DFT results

MgPb4S5 in R-3m by DFT (LDA) (remark: doubtful: it includes the strain energy of another functional's geometry) -> heat of formation -0.86 eV/atom
Au8Al in C2/m by DFT-PBEsol -> heat of formation -0.12 eV/atom
RuSb4 in C2221 by DFT-r2SCAN -> heat of formation -0.13 eV/atom
TiFe2Ga5 in I4/mmm by PET-OMat-S (machine-learned potential) -> heat of formation -0.20 eV/atom
MoSbF6 in R-3 by WC (remark: doubtful: it includes the strain energy of another functional's geometry) -> heat of formation -2.21 eV/atom
Mg2ZrNi4Ge in P4/mmm by DFT-PBEsol -> heat of formation -0.26 eV/atom
Ti2NbWCo4Al4 in Cm by vdW-DF-C09 (remark: doubtful: it includes the strain energy of another functional's geometry) -> heat of formation -0.31 eV/atom
ZrPt3SSe7 in Cm by rev-vdW-DF2 -> heat of formation -0.60 eV/atom
Zr2CrAu in P4/mmm by RPA@r2SCAN -> heat of formation -0.20 eV/atom
La2Ni3 in P-3m1 by SevenNet-l3i5 (machine-learned potential) -> heat of formation -0.30 eV/atom
Nb2W3Mo4 in P-3m1 by optB86b-vdW (remark: doubtful: it includes the strain energy of another functional's geometry) -> heat of formation -0.10 eV/atom
SrPbTe2 in P4/mmm by RPA@r2SCAN (remark: doubtful: it includes the strain energy of another functional's geometry) -> heat of formation -1.23 eV/atom
MgLaNi2Bi2 in P-3m1 by AM05 (remark: doubtful: it includes the strain energy of another functional's geometry) -> heat of formation -0.38 eV/atom
Ag2HgGeO4 in Aem2 by MACE-MPA-0 (machine-learned potential) -> heat of formation -0.81 eV/atom
La2AgHg in Fm-3m by optB86b-vdW -> heat of formation -0.41 eV/atom
TlSbSeTe in R3m by DFT (LDA) (remark: doubtful: it includes the strain energy of another functional's geometry) -> heat of formation -0.22 eV/atom